First-principles data

Compound & Symmetry & Case & Theory & Remark & Result \\
\hline
CoPt$_5$ & Amm2 & Pt-site Ni (Ni$_{\mathrm{Pt}}$) (site 3 of 5), on 1 of 30 sublattice sites & MACE-MPA-0 (machine-learned potential) & - & substitution energy -0.27 eV \\
Hf$_5$TiZr$_2$O$_2$ & I4/mmm & - & AM05 & doubtful: it includes the strain energy of another functional's geometry & ΔH$_f$ -1.09 eV atom⁻¹ \\
Sn$_3$Ge$_4$C & P3m1 & neutral C vacancy (V$_{\mathrm{C}}$), 32-atom simulation cell & r2SCAN & - & maximum host-atom displacement 1.334 Å \\
Ag$_4$SnSe$_5$ & - & (001)-cut slab, approximately 8 Å thick, with Ti on the outermost Sn sites & LDA & - & WF 5.88 eV \\